Relaxed structures from a DFT study of the reaction Ni(iPr-amd)2* → Ni(CH3CH(CH2)NC(CH3)NCH(CH3)CH3)(iPr-amd)* + H* on Al/Ni-terminated NiAl(110) precovered with 21.9 Ni per nm²

They can include metastable forms and reference structures, such as a clean host or a free molecule. Learned potentials proposed many of the starting structures, and made any amorphous part.

A slab (Al56Ni92, net moment 5.9 μB), relaxed in rev-vdW-DF2 with the first 56 atoms held:
148
Lattice="14.112 0 0 -4.704 11.6418 0 0 0 27.5" pbc="T T F"
Ni 0 0 6
Ni 7.056 0 6
Al 4.704 0.832 6
Al 11.76 0.832 6
Ni 2.352 1.663 6
Ni 9.408 1.663 6
Al 0 2.495 6
Al 7.056 2.495 6
Ni 4.704 3.326 6
Ni 11.76 3.326 6
Al 2.352 4.158 6
Al 9.408 4.158 6
Ni 0 4.989 6
Ni 7.056 4.989 6
Al -2.352 5.821 6
Al 4.704 5.821 6
Ni 2.352 6.652 6
Ni 9.408 6.652 6
Al 0 7.484 6
Al 7.056 7.484 6
Ni -2.352 8.316 6
Ni 4.704 8.316 6
Al 2.352 9.147 6
Al 9.408 9.147 6
Ni 0 9.979 6
Ni 7.056 9.979 6
Al -2.352 10.81 6
Al 4.704 10.81 6
Ni 3.528 0 8.037
Ni 10.584 0 8.037
Al 1.176 0.832 8.037
Al 8.232 0.832 8.037
Ni 5.88 1.663 8.037
Ni 12.936 1.663 8.037
Al 3.528 2.495 8.037
Al 10.584 2.495 8.037
Ni 1.176 3.326 8.037
Ni 8.232 3.326 8.037
Al -1.176 4.158 8.037
Al 5.88 4.158 8.037
Ni 3.528 4.989 8.037
Ni 10.584 4.989 8.037
Al 1.176 5.821 8.037
Al 8.232 5.821 8.037
Ni -1.176 6.652 8.037
Ni 5.88 6.652 8.037
Al 3.528 7.484 8.037
Al 10.584 7.484 8.037
Ni 1.176 8.316 8.037
Ni 8.232 8.316 8.037
Al -1.176 9.147 8.037
Al 5.88 9.147 8.037
Ni -3.528 9.979 8.037
Ni 3.528 9.979 8.037
Al 1.176 10.81 8.037
Al 8.232 10.81 8.037
Al 0.015 2.509 10.046
Al 7.071 2.509 10.046
Al 4.667 5.779 10.046
Al 11.723 5.779 10.046
Ni 2.352 6.655 10.013
Ni 9.408 6.655 10.012
Al 0.033 7.524 10.039
Al 7.09 7.524 10.04
Al -2.367 10.797 10.047
Al 4.689 10.797 10.047
Ni 0.025 0.031 10.123
Ni 7.081 0.031 10.124
Al 4.704 0.83 10.063
Al 11.76 0.831 10.063
Ni 2.326 1.634 10.118
Ni 9.382 1.633 10.118
Ni 4.726 3.329 10.123
Ni 11.782 3.329 10.123
Al 2.372 4.15 10.062
Al 9.428 4.15 10.062
Ni -0.028 4.982 10.076
Ni 7.028 4.982 10.076
Ni -2.324 8.323 10.076
Ni 4.732 8.323 10.076
Al 2.334 9.159 10.059
Al 9.39 9.159 10.059
Ni -0.023 9.975 10.128
Ni 7.034 9.975 10.128
Ni -1.176 6.656 11.846
Ni 5.88 6.656 11.846
Ni 5.915 1.767 11.982
Ni 12.971 1.768 11.982
Ni 1.19 3.341 11.994
Ni 8.246 3.342 11.995
Al 1.162 5.838 12.001
Al 8.218 5.839 12.001
Al 3.544 7.468 12.002
Al 10.601 7.467 12.001
Ni -3.544 9.969 11.997
Ni 3.513 9.97 11.998
Ni -1.212 11.539 11.984
Ni 5.843 11.539 11.984
Al 3.525 2.422 12.091
Al 10.581 2.422 12.09
Ni 3.487 4.956 12.15
Ni 1.216 8.336 12.118
Ni 8.273 8.338 12.121
Al 1.176 10.878 12.101
Al 8.232 10.879 12.1
Ni 10.543 4.955 12.152
Al 1.174 0.833 12.43
Al 8.23 0.833 12.43
Al -1.162 4.256 12.355
Al 5.894 4.255 12.354
Al -1.183 9.057 12.365
Al 5.873 9.057 12.366
Ni 2.352 6.66 13.897
Ni 9.409 6.659 13.897
Ni -2.336 6.594 13.969
Ni 4.721 6.595 13.969
Ni -0.02 6.726 13.964
Ni 7.037 6.726 13.964
Ni 0.001 2.749 14.059
Ni 7.057 2.749 14.058
Ni 2.338 2.801 14.14
Ni 9.394 2.801 14.139
Ni 4.736 2.871 14.059
Ni 11.791 2.872 14.059
Ni 1.146 4.735 14.127
Ni 8.202 4.735 14.126
Ni 3.556 8.59 14.121
Ni 10.613 8.59 14.121
Ni -0.037 10.469 14.081
Ni 2.368 10.533 14.149
Ni 7.019 10.468 14.078
Ni 9.424 10.533 14.148
Ni -2.355 10.577 14.062
Ni 4.701 10.577 14.063
Ni 5.867 0.808 14.175
Ni 12.923 0.807 14.174
Ni 3.538 0.884 14.168
Ni 10.594 0.884 14.168
Ni 10.561 4.75 14.636
Ni 3.506 4.75 14.633
Ni 1.194 8.58 14.584
Ni 8.251 8.58 14.585
Ni -1.124 4.757 14.726
Ni 5.933 4.757 14.724
Ni -1.229 8.568 14.724
Ni 5.827 8.568 14.726
Ni 1.177 0.846 14.768
Ni 8.234 0.847 14.768
